Calculated properties

At the DFT-PBEsol level, AgCuCo₄ in P4/nmm (superlattice, 2/2 stacking) shows a net moment of 1.03 μB/atom.

According to HSEsol, GaNi₄FeMnSi in P4/mmm (superlattice, 3/3 stacking) has a net moment of 1.09 μB/atom.